α-cristobalite SiO₂(101) slab with single (Q3) silanols at a coverage of 4.9 nm⁻², C atom (bonded to H and 2 C; one of 3 alike) of intact adsorbed MgCp2, adsorption density 0.61 nm⁻² by r²SCAN+rVV10 (remark: partly dissociated, with a bond stretched by over 18%) → C–H bond length 1.08 Å, C–C bond length 1.41 Å, vertical distance above the highest heavy atom of the adsorbate-free surface 2.4 Å